Computed values

When BaTi4S8 (space group R-3m) is calculated with GGA-PBEsol, the crystal density is 3.26 g/cm3 and the total density of states (TDOS) at EF is 0.41 per eV per atom.
We ran r2SCAN+rVV10 on BaPdBi2 (space group Cmcm) and found that its crystal density is 9.00 g/cm3, its decomposition energy (negative if stable) is -15 meV per atom, its E_coh per atom is 3.70 eV atom⁻¹ and its total density of states (TDOS) at EF is 0.32 per eV per atom.
When the sodium lithium hydride NaLi2H3 (space group Cmc2_1, no. 36) is calculated with r²SCAN, the crystal density is 0.94 g/cm3, the decomposition energy (negative if stable) is 38 meV per atom and the E_coh per atom is 2.24 eV atom⁻¹.
We ran r²SCAN on the Sr-Lu-Pd compound SrLu2Pd3 (space group P4/mmm, no. 123) and found that its crystal density is 9.62 g/cm3, its decomposition energy (negative if stable) is 13 meV per atom, its E_coh per atom is 4.62 eV atom⁻¹ and its total density of states (TDOS) at EF is 0.54 per eV per atom.
We ran r²SCAN on the Rb-Ca-Bi compound RbCaBi (space group Pnma, no. 62) and found that its crystal density is 4.64 g/cm3, its decomposition energy (negative if stable) is 32 meV per atom and its E_coh per atom is 2.56 eV atom⁻¹.
We ran r²SCAN on the calcium titanium oxide CaTiO3 (space group R3c, no. 161) and found that its crystal density is 3.98 g/cm3 and its E_coh per atom is 6.50 eV atom⁻¹. In experiments on CaTiO3 (perovskite, Pnma), the density is 4.01 g/cm³ (specific gravity).
When the La-Ru-Pd-Ga compound LaRu6Pd2Ga8 (space group I4/mmm, no. 139) is calculated with r²SCAN, the crystal density is 9.65 g/cm3, the decomposition energy (negative if stable) is 23 meV per atom, the E_coh per atom is 4.75 eV atom⁻¹ and the total density of states (TDOS) at EF is 0.71 per eV per atom.
We ran optB86b-vdW on 3R-NbSe2 and found that its crystal density is 6.36 g/cm3 and its total density of states (TDOS) at EF is 0.95 per eV per atom. In experiments on NbSe2 (P63/mmc), the density is 6.3 g/cm³.
We ran r²SCAN on the magnesium titanium boride MgTiB4 (space group P6/mmm, no. 191) and found that its crystal density is 3.52 g/cm3, its E_coh per atom is 5.82 eV atom⁻¹ and its total density of states (TDOS) at EF is 0.129 per eV per atom.
When the magnesium indium telluride MgIn2Te3 (space group I4/mmm, no. 139) is calculated with r2SCAN+rVV10, the crystal density is 6.14 g/cm3, the decomposition energy (negative if stable) is 56 meV per atom, the E_coh per atom is 3.02 eV atom⁻¹ and the total density of states (TDOS) at EF is 0.22 per eV per atom.
We ran r2SCAN+D4 on BrMoSe3Ta (space group P3m1, no. 156) and found that its crystal density is 7.04 g/cm3 and its decomposition energy (negative if stable) is 57 meV per atom.
When the Li-Ba-Zn compound Li7BaZn (space group Pmm2, no. 25) is calculated with GGA-PBEsol, the crystal density is 1.97 g/cm3 and the total density of states (TDOS) at EF is 0.58 per eV per atom.
When LiSr3Bi4I2 (space group I4/mmm) is calculated with rev-vdW-DF2, the crystal density is 6.83 g/cm3 and the total density of states (TDOS) at EF is 0.273 per eV per atom.
When the indium rhodium fluoride InRhF6 (space group R-3, no. 148) is calculated with r2SCAN+rVV10, the crystal density is 5.45 g/cm3, the decomposition energy (negative if stable) is 24 meV per atom and the E_coh per atom is 4.04 eV atom⁻¹.
We ran r²SCAN on RaBaI2F2 (space group P4mm) and found that its crystal density is 5.97 g/cm3, its decomposition energy (negative if stable) is 3 meV per atom and its E_coh per atom is 4.46 eV atom⁻¹.
We ran r²SCAN on the radium aluminum silicide Ra3Al2Si2 (space group Immm, no. 71) and found that its crystal density is 5.53 g/cm3, its decomposition energy (negative if stable) is -17 meV per atom, its E_coh per atom is 3.30 eV atom⁻¹ and its total density of states (TDOS) at EF is 0.46 per eV per atom.
We ran r2SCAN+rVV10 on CaCl2CsN3 (space group P2/m, no. 10) and found that its crystal density is 2.64 g/cm3, its decomposition energy (negative if stable) is 92 meV per atom and its E_coh per atom is 4.23 eV atom⁻¹.
When the lithium platinum hydride Li2PtH (space group R-3m, no. 166) is calculated with r²SCAN, the crystal density is 8.15 g/cm3, the decomposition energy (negative if stable) is 19 meV per atom, the E_coh per atom is 3.33 eV atom⁻¹ and the total density of states (TDOS) at EF is 0.15 per eV per atom.
When Pt13In9 (space group C2/m) is calculated with r²SCAN, the crystal density is 15.23 g/cm3, the decomposition energy (negative if stable) is 59 meV per atom, the E_coh per atom is 4.87 eV atom⁻¹ and the total density of states (TDOS) at EF is 0.32 per eV per atom.
We ran r2SCAN+rVV10 on FHfN (space group R-3m, no. 166) and found that its crystal density is 10.26 g/cm3, its decomposition energy (negative if stable) is 38 meV per atom and its E_coh per atom is 6.98 eV atom⁻¹.
We ran GGA-PBEsol on the strontium titanium niobium oxide Sr3TiNb2O10 (space group Cmcm, no. 63) and found that its crystal density is 5.25 g/cm3.
We ran r²SCAN on the thorium iridium silicide ThIrSi (space group I4_1md, no. 109) and found that its crystal density is 11.93 g/cm3, its decomposition energy (negative if stable) is 11 meV per atom, its E_coh per atom is 7.00 eV atom⁻¹ and its total density of states (TDOS) at EF is 0.76 per eV per atom.
When the Ra-Mg-Hg compound Ra3Mg2Hg (space group P-3m1, no. 164) is calculated with GGA-PBEsol, the crystal density is 6.35 g/cm3 and the total density of states (TDOS) at EF is 0.66 per eV per atom.
When Cl4NaNbO (space group C2, no. 5) is calculated with r2SCAN+rVV10, the crystal density is 2.81 g/cm3, the decomposition energy (negative if stable) is 14 meV per atom and the E_coh per atom is 4.30 eV atom⁻¹.